Computed values

1. SnPbPt2Zr2 in R3m: PBEsol (remark: doubtful) static dielectric constant 22.1
2. Na2YBiTe3Se in Pm, +1% biaxial strain in the (010) plane: r²SCAN static dielectric constant 22.8
3. BaSeI in Immm: PBEsol static dielectric constant 7.5
4. B5P2AsSb2 in R3m: PBEsol (remark: doubtful) static dielectric constant 10.8
5. K2NaLiZn2Te4 in C222: PBEsol static dielectric constant 14.9
6. Mg4STe3 in Cm, -1% biaxial strain in the (001) plane: PBEsol static dielectric constant 7.9
7. InScAl3N5 in R3m, +1.2% uniaxial strain along [0001]: r²SCAN static dielectric constant 10.1
8. ordered Mg0.5Zn0.5Se in I-42d: r²SCAN static dielectric constant 8.0
9. GaInO3 II, -2.25% [11-20] uniaxial strain, lateral dimensions fixed: r²SCAN+D4 static dielectric constant 11.1
10. CaBaF2Br2 in P4mm: PBEsol static dielectric constant 12.5
11. Ga4CdP4Se in R3m: PBEsol (remark: doubtful) static dielectric constant 12.8
12. Sc2MgSeSTe2 in P1: r²SCAN static dielectric constant 8.3
13. Zn4Cd2SeS5 in P1, +1% [001] uniaxial strain: r²SCAN static dielectric constant 9.1
14. RbAg3Te2 in P-3m1, +1.6% biaxial strain in the (0001) plane: PBEsol static dielectric constant 8.2
15. KFrBr2 in R-3m: PBEsol static dielectric constant 5.9
16. TiCsO6Cl in P312: r²SCAN+D3(BJ) static dielectric constant 12.3
17. HfCdCu2Se2Te2 in Fmm2: PBEsol (remark: doubtful) static dielectric constant 13.7
18. ZrZnO3 in R3c: PBEsol static dielectric constant 33.3
19. AgCs3F4 in Immm: r²SCAN static dielectric constant 7.3
20. CaBiAsO6 in P312, +1% biaxial strain in the (11-20) plane, other dimensions held: PBEsol static dielectric constant 12.7
21. CdSiF6 in R-3: r²SCAN static dielectric constant 5.2
22. BiSc2NaO6 in R3, P = 8 GPa: PBEsol static dielectric constant 13.7
23. AlCuCl4 in C2: PBEsol+D3(BJ)-ATM static dielectric constant 4.7
24. SnAl2ZnN4 in Pm: PBEsol (remark: doubtful) static dielectric constant 10.7